DFT results

PBEsol on HSE06 geometries gives substitutional Ir on the Zr site in monoclinic zirconia (charge +3, spin 2, about C1 symmetry, nucleus: Zr with 7 O at 2.04 to 2.26 Å, 3.23 Å from the atom with the most spin) (remark: hardly checked against measurements for such a metal; not a gapped ground state in this method; the isotropic part lacks core polarization) an anisotropic component (A∥ − A_iso)/2 of the ⁹¹Zr hyperfine tensor of -0.99 MHz. DD-PBE0 on HSE06 geometries gives substitutional Sc on the Hf site complexed with substitutional Al on the Hf site in ordered Hf0.5Zr0.5O2 (Pc) (polar orthorhombic phase, Hf and Zr in alternate (001) planes, charge -1, spin 1/2, about C1 symmetry, nucleus: Zr with 7 O at 2.02 to 2.33 Å, 2.33 Å from the atom with the most spin) (remark: this charge is never the stable one; the isotropic part lacks core polarization) an anisotropic component (A∥ − A_iso)/2 of the ⁹¹Zr hyperfine tensor of -0.47 MHz.